Simulation summary

r2SCAN run on SrPF (space group Cmcm) finished: C44 = 34.6 GPa, C55 = 32.2 GPa, C66 = 41.4 GPa
r2SCAN+rVV10 run on C26H38CuN4O8 (space group P1) finished: C24 = 0.1 GPa, C25 = -0.3 GPa, C26 = -0.6 GPa, C34 = 0.1 GPa, C35 = 2.8 GPa, C36 = -0.7 GPa
r2SCAN run on Y3ScGa2 (space group Ibam) finished: C11 = 112 GPa, C12 = 40.1 GPa, C13 = 16.7 GPa, C22 = 133 GPa, C23 = 36.5 GPa, C33 = 120 GPa
r2SCAN run on Sr2SnGe (space group Amm2) finished: C11 = 73.3 GPa, C12 = 23.1 GPa, C13 = 20.9 GPa, C22 = 76.8 GPa, C23 = 20.6 GPa, C33 = 71.5 GPa
r2SCAN run on LaMnPdGe2 (lanthanum manganese palladium germanide) (space group I-4m2) finished: C11 = 174 GPa, C12 = 53.7 GPa, C13 = 73.5 GPa, C33 = 149 GPa, C44 = 60.1 GPa, C66 = 47.6 GPa
r2SCAN+rVV10 run on GeIrS3 (space group P21/m) finished: C11 = 158 GPa, C12 = 43.5 GPa, C13 = 15.9 GPa, C22 = 174 GPa, C23 = 19.5 GPa, C33 = 50.5 GPa
r2SCAN run on Ca-Ir-Sn compound Ca2IrSn2 (space group C2/m) finished: C46 = 4.2 GPa
r2SCAN run on Y-Sc-Al compound Y2ScAl (space group Imm2) finished: C44 = 24.9 GPa, C55 = 53.3 GPa, C66 = 54.5 GPa
r2SCAN+rVV10 run on Rb2PdSe2 (space group Immm) finished: C11 = 87.5 GPa, C12 = 23.8 GPa, C13 = 14.8 GPa, C22 = 48.9 GPa, C23 = 18.6 GPa, C33 = 52.7 GPa
r2SCAN run on Ba3V2O18P4 (space group P-1) finished: C24 = -8.6 GPa, C25 = 8.8 GPa, C26 = -18.9 GPa, C34 = 1.7 GPa, C35 = 1.8 GPa, C36 = -3.5 GPa
r2SCAN run on InCu2YBa2O7 (space group P4/mmm) finished: C11 = 235 GPa, C12 = 99.0 GPa, C13 = 61.5 GPa, C33 = 159 GPa, C44 = 50.5 GPa, C66 = 78.9 GPa
r2SCAN run on Hf4ZrC5 (space group I4/m) finished: C11 = 504 GPa, C12 = 115 GPa, C13 = 110 GPa, C33 = 509 GPa, C44 = 182 GPa, C66 = 189 GPa
r2SCAN run on RhIrP6 (rhodium iridium phosphide) (space group C2/m) finished: C11 = 326 GPa, C12 = 91.0 GPa, C13 = 95.4 GPa, C22 = 333 GPa, C23 = 93.2 GPa, C33 = 333 GPa
r2SCAN+rVV10 run on AgSb2F12 (space group P-1) finished: C24 = 2.1 GPa, C25 = -1.4 GPa, C26 = 0.8 GPa, C34 = 2.5 GPa, C35 = -0.7 GPa, C36 = -3.4 GPa
r2SCAN run on Ti6Mn5Si (titanium manganese silicide) (space group Pmmn) finished: C44 = 79.4 GPa, C55 = 79.3 GPa, C66 = 65.3 GPa
r2SCAN run on CeRuSi (cerium ruthenium silicide) (space group P4/nmm) finished: C11 = 191 GPa, C12 = 71.3 GPa, C13 = 37.0 GPa, C33 = 101 GPa, C44 = 30.2 GPa, C66 = 103 GPa